First-principles data

At the DFT-PBEsol level, the band of the bend of OH bonded to Si (mixed with the Si-O stretch of OH bonded to Si; the higher in wavenumber of 2 such; one mode per cell) at the reacting site before the step O-HfCl3* + N2H4 → O-HfCl2(NHNH2)* + HCl (earlier: HfCl4 binds at O-H and loses Cl as HCl) on hydroxylated α-cristobalite SiO2(101) (single silanols, 4.9 OH/nm²) (lateral cell size 1.6 nm²) (remark: not checked against measurements; rough, from few k-points) shows an IIR per cell (in-plane, x + y) of 93 km/mol.